Simulation summary

- F diffusion along the Σ5 (310)[001] symmetric tilt grain boundary in fcc Cu: DFT-PBEsol (remark: the same calculation in r2SCAN missed its lab check) Q ∥ [001] (incl. any defect formation) 0.49 eV, Q ∥ [1-30] (incl. any defect formation) 1.04 eV, activation energy difference relative to bulk diffusion, along the easiest direction -0.72 eV, Qgb,min − Q_bulk + E_seg -1.73 eV
- bulk diffusion of Si in Rh: DFT-PBEsol (remark: the same calculation in r2SCAN missed its lab check) Arrhenius activation energy for diffusion, including any point-defect formation term 3.24 eV
- W diffusion along the Mo Σ13(431)[-111] symmetric tilt GB (bcc): RPBE (remark: the same calculation in r2SCAN missed its lab check) Q ∥ [-111] (incl. any defect formation) 2.70 eV, Q ∥ [2-57] (incl. any defect formation) 2.70 eV, activation energy difference relative to bulk diffusion, along the easiest direction -1.51 eV, Qgb,min − Q_bulk + E_seg -1.50 eV
- intergranular diffusion of O along the Σ5 (310)[001] symmetrical tilt boundary in fcc Au: RPBE (remark: the same calculation in r2SCAN missed its lab check) Q ∥ [001] (incl. any defect formation) 0.30 eV, Q ∥ [1-30] (incl. any defect formation) 0.50 eV, activation energy difference relative to bulk diffusion, along the easiest direction -0.26 eV, Qgb,min − Q_bulk + E_seg -0.77 eV